- non-crystalline Ge13Se57S30 (at.%): r2SCAN (remark: a learned potential made the glass) static dielectric constant 7.567
- amorphous Ta44Al36Hf20 oxide: r2SCAN (remark: a learned potential made the glass) static dielectric constant 13.824
- amorphous Si86P14 oxide: r2SCAN (remark: a learned potential made the glass) static dielectric constant 3.925
- non-crystalline In16Ge19As5Se60 (at.%): r2SCAN (remark: a learned potential made the glass) static dielectric constant 13.979
- non-crystalline ZnO–Al2O3–In2O3 (63 mol% ZnO, 24.7 mol% Al2O3, 12.3 mol% In2O3): r2SCAN (remark: a learned potential made the glass) static dielectric constant 12.236
- non-crystalline Ge24Sb19Se44S13 (at.%): r2SCAN (remark: a learned potential made the glass) static dielectric constant 15.399
- non-crystalline Al0.69Hf0.31O1.2N0.3: r2SCAN (remark: a learned potential made the glass) static dielectric constant 13.466
- amorphous Zr60Hf25Al15 oxide: r2SCAN (remark: a learned potential made the glass) static dielectric constant 19.233